First-principles data

crystal  symmetry  method  remark  GeSiO4–SnSiO4 mixing energy (P321 endmembers as reference) [meV/atom]
SnGeSi2O8  P3  PBEsol  doubtful: the cell and its end members may not have kept one structure  -6.552